According to PBEsol on r2SCAN geometries, dissolved Pd in titanium(IV) carbide (space group Fm-3m) (chemical potentials bounded by the elemental phases or spontaneous vacancy formation, competing compounds not considered) (remark: the same calculation in r2SCAN missed its lab check) has an activation energy for C-vacancy-mediated diffusion at equilibrium under Ti-rich conditions, referenced to the most stable site of 2.59 eV and a Q (V_C mechanism, equilibrium, C-rich, from the most stable site) of 4.60 eV.
According to r2SCAN meta-GGA, dissolved Cd in molybdenum monocarbide (space group P-6m2) (chemical potentials bounded by the elemental phases or spontaneous vacancy formation, competing compounds not considered) (remark: this method missed its lab check; this route is in doubt) has an activation energy for C-vacancy-mediated diffusion at equilibrium under Mo-rich conditions, referenced to the most stable site of 7.55 eV and a Q (V_C mechanism, equilibrium, C-rich, from the most stable site) of 8.84 eV.
At the r2SCAN meta-GGA level, dissolved Ni in zirconium(IV) carbide (space group Fm-3m) (chemical potentials bounded by the elemental phases or spontaneous vacancy formation, competing compounds not considered) (remark: this method missed its lab check) shows an activation energy for C-vacancy-mediated diffusion at equilibrium under Zr-rich conditions, referenced to the most stable site of 2.54 eV and a Q (V_C mechanism, equilibrium, C-rich, from the most stable site) of 3.68 eV.